Computed values

Compound, Space group, System, Functional, Remark, H2S dissociation TS energy (r2SCAN) [eV]
Sc6Ni5Ru, Cmmm, (100) surface, r2SCAN meta-GGA, "on (100), S nearest to Sc, H to Ni, at a higher saddle than the lowest, with the bond at 1.45 Å", -0.49